Crystal	Symmetry	Theory	Remark	Result
monoclinic ordered Sr0.5Ca0.5LaSe2	P2/m	r2SCAN+rVV10	-	⟨q_Bader⟩(Sr) 1.42 e; ⟨q_Bader⟩(Ca) 1.46 e; ⟨q_Bader⟩(La) 1.60 e; ⟨q_Bader⟩(Se) -1.52 e
rhombohedral SrAu4In2Al	R-3m	r2SCAN	-	ε1 at 633 nm -11; Im(ε) at 633 nm 23
hexagonal AlHf4N3	P6_3/mmc	r2SCAN	-	reflectivity (450 nm) 60 %; reflectivity (550 nm) 64 %; reflectivity (633 nm) 62 %; reflectivity (650 nm) 61 %
Sr6Sb3As	P21/c	r2SCAN+rVV10	-	shortest Sr–As bond length 3.02 Å; shortest Sr–Sb bond length 3.19 Å
orthorhombic CrCoAs	Pnma	r2SCAN	-	calculated energy gap Eg in the insulating spin channel 0.26 eV
HfPd3	R-3m	r2SCAN	-	ε1 at 633 nm 20; Im(ε) at 633 nm 26
La5In2Ge2	Cmce	r2SCAN	-	mean La Bader volume 26.4 Å³; mean In Bader volume 41.9 Å³; mean Ge Bader volume 32.0 Å³
tetragonal BaZn2Sn2O7	I4/mmm	r2SCAN	-	E above hull 75 meV/atom; cohesive energy of the solid 4.58 eV per atom; density ρ 6.87 g/cm³; DFT+SOC formation energy -1.960 eV per atom
triclinic C18H18O2	P-1	HSE06	-	calculated minimum direct energy gap 4.43 eV; calculated Eg^SOC 4.43 eV
triclinic CuCoV4O12	P1	r2SCAN+U	-	per-atom electron population of the occupied Cu(3d) states 9.1; occupied Cu 3d band center relative to the valence band maximum -2.09 eV; per-atom electron population of the occupied Co(3d) states 7.1; occupied Co 3d band center relative to the valence band maximum -2.50 eV; per-atom electron population of the occupied V(3d) states 2.9; occupied V 3d band center relative to the valence band maximum -4.02 eV
CsNdNb2O7	P4/mmm	HSE06	4f levels left out	calculated minimum direct energy gap 3.26 eV
trigonal KHgScCl6	P-31c	r2SCAN+rVV10	-	Vzz at the K nucleus -0.26 ×10²¹ V/m²; asymmetry parameter of the electric field gradient at K 0.00; abs(CQ) for K 0.375 MHz; highest ν_NQR(K) 0.187 MHz; Vzz at the Sc nucleus -0.32 ×10²¹ V/m²; asymmetry parameter of the electric field gradient at Sc 0.00